optB88-vdW predicts that WTiO<sub>4</sub>(001) surface in P2<sub>1</sub>/c (9.9-Å-thick slab) has an electron affinity of 5.0 eV.
PBEsol predicts that B substituting for Ge in Th2SiGeO8 in I-4m2 (1 in 4) has a calculated largest gap near E<sub>F</sub> of 4.081 eV and a calculated HOMO-LUMO energy gap ΔE<sub>HL</sub> of 0.094 eV.
HSE03 gives a neutral Te vacancy in Li3BaGaTe4 in P-43m (36-atom cell) a calculated largest gap near E<sub>F</sub> of 1.333 eV and a calculated HOMO-LUMO energy gap ΔE<sub>HL</sub> of 1.333 eV.
LDA predicts that Cs4Pb2SnGeI12 in Pm has a volumetric mass density of 5.520 g/cc, a mean NN distance of 3.193 Å, an a of 10.19 Å, a unit cell dimension b of 4.576 Å, a c-axis length of 17.17 Å and a conventional unit-cell parameter β of 90.00 °.
r2SCAN+rVV10 predicts that Fe<sub>3</sub>NiB<sub>4</sub> in Pmn2<sub>1</sub> (remark: doubtful: it includes the strain energy of another functional's geometry) has an E<sub>form</sub> of -0.2 eV per atom.
r2SCAN predicts that LiInO<sub>2</sub> in R-3m has an atomic volume of 11 Å^3/atom.
PET-OMAD-S (machine-learned potential) gives a neutral interstitial nitrogen atom in ZnAl<sub>3</sub>C<sub>3</sub> in R3m (relative to the pure elements, supercell of 28 atoms) an E<sub>f</sub> of -0.5 eV.
PBE gives Cu3Au-type PtNi<sub>3</sub>(111) surface (6.3-Å-thick slab) a mean NN distance of 2.541 Å, a geometric slab thickness excluding atomic radii of 4.207 Å and a shortest interatomic distance d<sub>min</sub> of 2.525 Å.
PET-OMat-S+D3(BJ) (machine-learned potential) predicts that tetragonal AgGaS<sub>2</sub>(110) surface (6.1-Å-thick slab) has a γ<sub>surf</sub> of 0.6 J/m2.
PBEsol+D3(BJ)+U gives Be<sub>3</sub>ZnSTeSe<sub>2</sub> in Cm an atomic volume of 18 Å^3/atom.
rev-vdW-DF2 predicts that a free-standing 2D crystal of MoSe<sub>2</sub> in P2<sub>1</sub>/m (layer number N = 1) has a mean NN distance of 2.545 Å, a z<sub>max</sub> − z<sub>min</sub> of the atomic positions of 3.756 Å, an a of 3.268 Å and a unit cell dimension b of 5.926 Å.
WC gives a neutral interstitial oxygen atom in ZrTiN<sub>2</sub> in R-3m (28-atom host supercell) an average DOS within approximately ±0.4 eV of the Fermi level of 0.335 states/eV per atom.
r2SCAN gives Pd<sub>2</sub>SiGe(001) surface in P2<sub>1</sub> (10.7-Å-thick slab) (remark: doubtful: it includes the strain energy of another functional's geometry) a γ<sub>surf</sub> of 0.6 J/m2.
When SnS (Pnma) is measured, the electron affinity is 3.65 eV (single crystal, 300 K, XPS and IPES). LAK predicts that alpha-SnS(010) surface (8.0-Å-thick slab) has an electron affinity of 3.8 eV.
r2SCAN+rVV10 gives MnZnCl<sub>4</sub> in C2/m (remark: doubtful: it includes the strain energy of another functional's geometry) an E<sub>form</sub> of -1.5 eV per atom.
rev-vdW-DF2 predicts that a neutral Te vacancy (next to 3 W) in TaWTe4 in P-6m2 (24-atom cell) (remark: doubtful) has an average DOS within approximately ±0.4 eV of the Fermi level of 0.533 states/eV per atom.
HSE06 predicts that Na<sub>4</sub>HgP<sub>2</sub> in R-3m has a calculated largest gap near E<sub>F</sub> of 1.628 eV and a calculated HOMO-LUMO energy gap ΔE<sub>HL</sub> of 1.628 eV.
PBE gives arsenic replacing oxygen (site 2 of 3) in ZrTi<sub>3</sub>O<sub>8</sub> in C222 (site fraction 1/24) (remark: doubtful) a net spin magnetisation per cell of 0.999 μ_B.
As measured, bulk AlN (2H, P63mc) has a band gap of 6.2 eV (300 K). MS2 predicts that wurtzite AlN(10-10) surface in P6<sub>3</sub>mc (13.6-Å-thick slab) has a calculated min. direct gap of 3.012 eV.
AM05 predicts that a neutral silicon monovacancy (5-fold site) in BaMg<sub>2</sub>Zn<sub>2</sub>Si<sub>3</sub> in P-4m2 (32-atom host supercell) has an average DOS within approximately ±0.4 eV of the Fermi level of 0.212 states/eV per atom.
LDA gives MgZnF<sub>4</sub> in P-42<sub>1</sub>m (remark: doubtful: it includes the strain energy of another functional's geometry) an E<sub>form</sub> of -3.0 eV per atom.
PBE+D3(BJ) gives ZrTiSn3Se10 in Cm a calculated VBM–CBM gap of 0.0 eV.
Experimentally, CoFe (Pm-3m) has an ordered moment of 3 μB (B2, for Fe, ordered alloy, approximate value, polarised neutron diffraction). PBEsol gives CoFe in Pm-3m a spin polarization around the Fermi energy of -64.68 % and a maximum local spin moment of 2.683 μ_B.
revPBE gives C40 NbSi<sub>2</sub>(0001) surface (4.4-Å-thick slab) (remark: doubtful: it includes the strain energy of another functional's geometry) a γ<sub>surf</sub> of 2.0 J/m2.